{"compound": "NaYPu₂S₄", "space_group": "P2/m, monoclinic", "method": "r2SCAN meta-GGA", "volume [Å³ per atom]": 22.4}
{"compound": "YMgPd₄Ga₂", "space_group": "P4/mmm, tetragonal", "method": "r2SCAN meta-GGA", "states at the Fermi level [per eV per atom]": 0.46}
{"compound": "Fe₂Ni₅", "space_group": "C2/c, monoclinic", "method": "r2SCAN meta-GGA", "formation energy [eV per atom]": -0.05}
{"compound": "CaHf₂ZrN₄", "space_group": "Imma, orthorhombic", "method": "r2SCAN meta-GGA", "formation energy [eV per atom]": -1.86}
{"compound": "MgZn₃Ga", "space_group": "P2₁/m, monoclinic", "method": "r2SCAN meta-GGA", "mean Bader basin volume (Mg) [Å³]": 7.1, "mean Bader basin volume (Zn) [Å³]": 17.9, "mean Bader basin volume (Ga) [Å³]": 22.5}
{"compound": "LaAgZn₂Al", "space_group": "Imm2, orthorhombic", "method": "r2SCAN meta-GGA", "mean Bader charge (La) [e]": 1.51, "mean Bader charge (Ag) [e]": -1.06, "mean Bader charge (Zn) [e]": -0.58, "mean Bader charge (Al) [e]": 0.71}
{"compound": "FePdPt14", "space_group": "Amm2", "method": "r2SCAN meta-GGA", "net magnetic moment [μB per atom]": 0.51}
{"compound": "RbCeAuTe₃", "space_group": "Cmcm, orthorhombic", "method": "r²SCAN + SOC", "valence spin splitting [meV]": 0.00, "valence spin splitting coefficient α [eV Å]": 0.00, "conduction spin splitting [meV]": 0.00, "conduction spin splitting coefficient α [eV Å]": 0.00}
{"compound": "TaCo4Pd", "space_group": "F-43m", "method": "r2SCAN meta-GGA", "nearest neighbours (Co–Co) [Å]": 2.35, "nearest neighbours (Ta–Co) [Å]": 2.77, "nearest neighbours (Co–Pd) [Å]": 2.78}
{"compound": "Mg₇In₄Sn", "space_group": "P3̄m1, trigonal", "method": "r2SCAN meta-GGA", "plasma frequency [eV]": 6.85, "rms Fermi velocity [×10⁵ m/s]": 10.5, "resistivity times mean free path [×10⁻¹⁶ Ω m²]": 12.3, "lowest plasma frequency [eV]": 5.06, "highest plasma frequency [eV]": 7.59, "resistivity times mean free path along best axis [×10⁻¹⁶ Ω m²]": 10.4}
{"compound": "ScMnIn₅", "space_group": "P4/mmm, tetragonal", "method": "r2SCAN meta-GGA", "quadrupole coupling size (Mn) [MHz]": 4.35, "highest NQR line (Mn) [MHz]": 1.30}
{"compound": "Sc₃AsN", "space_group": "Cmcm, orthorhombic", "method": "r2SCAN meta-GGA", "colour CIELAB (L*)": 63, "colour CIELAB (a*)": 8, "colour CIELAB (b*)": -1, "colour CIELAB (C*)": 8}
{"compound": "Cs2TlBiF6", "space_group": "Fm-3m", "method": "r2SCAN meta-GGA", "bulk over shear modulus": 3.31, "longitudinal sound speed [km/s]": 2.86, "transverse sound speed [km/s]": 1.33, "mean sound speed [km/s]": 1.50, "Debye temperature [K]": 156, "minimum lattice thermal conductivity [W/(m K)]": 0.37}
{"compound": "SrMgRh", "space_group": "P4/nmm, tetragonal", "method": "r2SCAN meta-GGA", "electrons per atom (filled shells, Rh 4d)": 9.1, "band centre from the Fermi level (filled shells, Rh 4d) [eV]": -1.54}
{"compound": "Hf₂ON₂", "space_group": "P1, triclinic", "method": "r2SCAN meta-GGA", "energy above hull [meV/atom]": 9, "cohesive energy [eV/atom]": 7.49, "density [g/cm³]": 10.5, "formation energy with spin-orbit coupling [eV/atom]": -2.457}
{"compound": "KZn₂AsH₂", "space_group": "P2₁/m, monoclinic", "method": "r2SCAN meta-GGA", "nearest neighbours (Zn–H) [Å]": 1.75, "nearest neighbours (Zn–As) [Å]": 2.52, "nearest neighbours (K–H) [Å]": 2.90}
{"compound": "ScTiCu₄In₂", "space_group": "P4/mmm, tetragonal", "method": "r2SCAN meta-GGA", "bulk modulus [GPa]": 120}
{"compound": "V₄WMo₃", "space_group": "Pmmm, orthorhombic", "method": "r2SCAN meta-GGA", "mean Bader charge (V) [e]": 0.66, "mean Bader charge (W) [e]": -0.85, "mean Bader charge (Mo) [e]": -0.60}
{"compound": "Sc₃Ni₄Zn₂", "space_group": "C2/m, monoclinic", "method": "r2SCAN meta-GGA", "elastic constant (C44) [GPa]": 54.2, "elastic constant (C55) [GPa]": 21.9, "elastic constant (C66) [GPa]": 39.2, "elastic constant (C15) [GPa]": -3.4, "elastic constant (C25) [GPa]": 12.0, "elastic constant (C35) [GPa]": -3.2}
{"compound": "Y₂ZrNi₉", "space_group": "R3̄m, rhombohedral", "method": "r2SCAN meta-GGA", "magnetisation [T]": 0.11, "spin polarisation at Fermi level [%]": -48}
{"compound": "α-Nd₂S₃", "method": "r2SCAN meta-GGA", "nearest neighbours (Nd–S) [Å]": 2.83}
{"compound": "CsPCl₄", "space_group": "C2/m, monoclinic", "method": "r²SCAN+rVV10 shifted to the HSE06 gap", "refractive index at long wavelengths": 1.75, "electronic permittivity": 3.06, "refractive index at 589 nm": 1.79, "birefringence at long wavelengths": 0.075, "birefringence at 589 nm": 0.089, "Abbe number": 24}
{"compound": "orthorhombic MnSb₂S₄", "system": "recoil-free γ-ray resonance absorption by antimony-121", "method": "r2SCAN meta-GGA", "mean isomer shift against InSb [mm/s]": -5.45}
{"compound": "C₁₂H₁₃F₃N₂O₄", "space_group": "P2₁, monoclinic", "method": "r²SCAN+rVV10", "energy above hull [meV/atom]": 276, "cohesive energy [eV/atom]": 4.80, "density [g/cm³]": 1.64}
{"compound": "La₆NTe₅", "space_group": "C2/m, monoclinic", "method": "r²SCAN+rVV10", "reflectance (450 nm) [%]": 25, "reflectance (550 nm) [%]": 19, "reflectance (633 nm) [%]": 15, "reflectance (650 nm) [%]": 15}
{"compound": "PbSnBr₄", "space_group": "C2/m, monoclinic", "method": "r²SCAN+rVV10 shifted to the HSE06 gap", "onset of direct absorption at 1 per μm [eV]": 3.14, "calculated onset above band gap [eV]": 0.44, "onset of direct absorption at 10 per μm [eV]": 3.89, "direct absorption at 589 nm [per μm]": 0.00, "efficiency of an ideal solar cell 0.5 μm thick by direct absorption [%]": 3.6}
{"compound": "MnTi₆S₁₂", "space_group": "C2/m, monoclinic", "method": "r2SCAN meta-GGA", "electrons per atom (filled shells, Mn 3d)": 5.3, "band centre from the Fermi level (filled shells, Mn 3d) [eV]": -3.57, "electrons per atom (filled shells, Ti 3d)": 2.7, "band centre from the Fermi level (filled shells, Ti 3d) [eV]": -3.58, "electrons per atom (filled shells, S 3p)": 4.6, "band centre from the Fermi level (filled shells, S 3p) [eV]": -3.65}
{"compound": "LaCu₂Zn₃", "space_group": "P6/mmm, hexagonal", "method": "r2SCAN meta-GGA", "resistivity times mean free path along worst axis [×10⁻¹⁶ Ω m²]": 12.5}
{"compound": "YNiCuGa2", "space_group": "I-4m2", "method": "r2SCAN meta-GGA", "colour CIELAB (L*)": 76, "colour CIELAB (a*)": -1, "colour CIELAB (b*)": 9, "colour CIELAB (C*)": 9}
{"compound": "inverse perovskite Ba₃GeO", "space_group": "Pnma, orthorhombic", "method": "r²SCAN+rVV10", "bulk modulus [GPa]": 42}
{"compound": "Cr₂MnGeN", "space_group": "I4/mcm, tetragonal", "method": "r2SCAN meta-GGA", "shear modulus [GPa]": 69.3, "Young's modulus [GPa]": 174, "Poisson ratio": 0.26, "density [g/cm³]": 6.81, "hydrostatic bulk modulus [GPa]": 119, "universal anisotropy index": 0.94}
{"compound": "Ca₄CoSn₈", "space_group": "Pmm2, orthorhombic", "method": "r2SCAN meta-GGA", "plasma frequency [eV]": 3.52, "rms Fermi velocity [×10⁵ m/s]": 5.05, "resistivity times mean free path [×10⁻¹⁶ Ω m²]": 22.4, "lowest plasma frequency [eV]": 1.87, "highest plasma frequency [eV]": 4.34, "resistivity times mean free path along best axis [×10⁻¹⁶ Ω m²]": 15.2}